Calculated properties

Compound, Case, Functional, Remark, Result
amorphous In-Zn oxide (In:Zn = 1:1), "Zn atom (bonded to 4 O; 2.89 Å from the defect) at an O vacancy holding one H (charge -1; as H on metal; the missing O was bonded to 1 In and 3 Zn; nearest metals Zn at 1.8 Å, Zn at 2.1 Å, In at 2.2 Å, Zn at 2.4 Å and Zn at 3.3 Å)", HSE06 on r²SCAN geometries, "such values missed their lab check; a learned potential made the glass; it may ionize in a larger cell; metals trap two of the electrons, and in HSE06 such forms are almost never as stable as charge +1", ⁶⁷Zn quadrupole coupling C_Q (eQV_zz/h) 26.5 MHz
bare Ru(0001) surface, "tetrakis(dimethylamido)hafnium adsorbed on a full inhibitor layer of methanethiol (bound by MeSH → CH3S* + ½ H2; 6.3 per nm²), less one molecule per cell,, slab cell with a surface area of 1.57 nm²", rev-vdW-DF2//r²SCAN+rVV10, "not checked against measurements; the inhibitors move aside, over an unknown barrier", molecular ΔE_ads (negative for binding) -0.26 eV